Calculated properties

Compound	Space group	System	Theory	Result
HfTi2N3 (001)	#71	9.2 Å film	GGA-PBE	electronic density of states near the Fermi level (within about 0.2 eV) 0.348 states/eV per atom
Y3Sb2P	#71	-	MACE-MPA-0 (machine-learned potential)	polycrystalline shear wave velocity 2.783 km s⁻¹; elastic Debye temperature θ_D 304.6 K